Calculated properties

At the OFR2 level, a neutral Se-on-Ta antisite in Hf2TaS4Se2 (P3m1) (36-atom cell, from the pure elements) (remark: doubtful: it includes the strain energy of another functional's geometry) shows a formation energy of 3.3 eV. According to r²SCAN, a (010) film of CaAgGe2 (about 8 Å thick (on the ordered crystal's own axes), with Cu for the outermost Ag) has a density of states within about 0.2 eV of the Fermi level of 0.496 states/eV per atom. According to HSE, the (100) surface plane of Fe8Co2Si (C2/m) (20.6 Å film) has a theoretical band gap of 0.0 eV. According to LDA, MoVSe4 (Pmma) has a density of states within about 0.4 eV of the Fermi level of 0.646 states/eV per atom and a largest spin moment on one atom of 0.001 μB. According to BEEF-vdW, the (110) surface plane of Nb2WMo (Fm-3m) (4.5 Å film) has a density of states within about 0.2 eV of the Fermi level of 1.518 states/eV per atom. According to GGA-PBEsol, BaSrMg12Zn8 (P-6m2) has a bulk modulus of 44 GPa. According to r²SCAN, MgMnAu2 (P4/mmm) (remark: without LO-TO splitting) has a highest zone-center phonon frequency of 251 cm-1. According to GW (G0W0@r²SCAN), the Cl_{Se} defect (3-fold site) in Cs2BaCd2Se4 (C2/m) (1 in 12) (remark: doubtful) has a theoretical widest gap near the Fermi level of 1.020 eV. According to BLYP, the (010) surface plane of R-diniobium pentoxide (9.6 Å film) (remark: doubtful: it includes the strain energy of another functional's geometry) has a surface energy of 0.6 J/m2. According to r²SCAN, the (10-10) surface plane of NiAl5 (P-3m1) (9.8 Å film) has a work function of 4.1 eV. According to PBEsol+DMFT, the (110) surface plane of Fe3CoPt4 (P4/mmm) (5.7 Å film) has a largest lasting moment of a d shell in the paramagnet of 2.950 μB and a largest instantaneous moment of a d shell of 3.068 μB. According to r²SCAN, the V_{Mo}[0] defect in Rb2MoBr5I (I4mm) (36-atom cell, from the pure elements) has a formation energy of 3.6 eV. According to r²SCAN+SOC, the (110) surface of BaCa2Mg (P4mm) (5.8 Å film) (remark: doubtful: it includes the strain energy of another functional's geometry) has a surface energy of 0.4 J/m2. At the r²SCAN level, the (100) surface plane of YInSe3 (P21/m) (13.9 Å film) shows an ionization energy of 5.9 eV. At the GGA-PBEsol level, a (100)-oriented film of Mg3Si2 (about 8 Å thick) shows a lattice constant a of 5.239 Å, a lattice constant b of 13.57 Å, a mean distance to the nearest neighbour of 2.597 Å and a height between the outermost atoms of 7.208 Å. At the HSE level, a neutral Si vacancy (site 4 of 5) in SiSn (Imm2) (30-atom cell, Sn-rich) (remark: doubtful: it includes the strain energy of another functional's geometry) shows a formation energy of 2.4 eV. According to MACE-MPA-0 (machine-learned potential), the (100) surface plane of MoFePtNi (I-4m2) (7.2 Å film) has a surface energy of 2.4 J/m2. According to HISS, Sr8Pd5Au (I-4) has a density of states within about 0.4 eV of the Fermi level of 0.413 states/eV per atom. According to HSE, CrRuIrGa (F-43m) (remark: not the ground state) has a theoretical band gap of 0.0 eV. At the r²SCAN+rVV10 level, the (001) surface plane of Rb2ZrCl2I4 (C2/m) (6.4 Å film) shows an ionization energy of 6.1 eV. At the SevenNet-0 (machine-learned potential) level, MgPt5Zn4 (P4/mmm) (remark: without LO-TO splitting) shows a highest zone-center phonon frequency of 288 cm-1. According to BEEF-vdW, the (001) surface plane of cadmium monosulfide (P42/mnm) (10.4 Å film) has an ionization energy of 6.1 eV. Measurements on CdS (P63mc) find an ionisation energy of 7.21 eV. According to r²SCAN+SOC, the Cu_{Pt} defect in Y4PtAl3 (Pmm2) (1 in 4) has a substitution energy of 2.3 eV. According to HSE, Ag substituting for Au (site 1 of 3) in Ca3Au4 (R-3) (1 in 16) has a density of states within about 0.4 eV of the Fermi level of 0.355 states/eV per atom.